DFT results

Compound & Case & Theory & Remark & Result \\
\hline
F on O's site in amorphous InGaZnO4 of low density (5.53 g/cm³) & - & DD-PBE0 & a learned potential made the glass; not checked against measurements & standard deviation over sites of the reaction energy of filling the O vacancy (from ½F2, charge 0 when empty and +1 when filled, Fermi level at the conduction band minimum) 0.33 eV; standard deviation over sites of the reaction energy of filling the O vacancy (from ½F2, charge +2 when empty and +1 when filled, Fermi level at the conduction band minimum) 0.45 eV \\
ZnEt2 adsorbed on aminated monoclinic HfO2(001), with 3.8 bridging NH2 and 3.8 bridging OH per nm² & coverage 0.95 per nm², intact & r²SCAN+rVV10 & the surface is metastable, as it has a lower form & shortest bond from adsorbate Zn to surface O 2.18 Å; largest change in Zn-C bond length on adsorption 0.041 Å \\